Simulation summary

formula  space group  case  method  result
Co2PtNi  I4/mmm  -  HSE12s  theoretical band gap 0.00 eV
orthorhombic LaYO3  Pnma  hydrogen on the oxygen site (4-fold site), on 1 of 24 sublattice sites  AM05  theoretical widest gap near the Fermi level 3.393 eV; theoretical gap between filled and empty levels 0.425 eV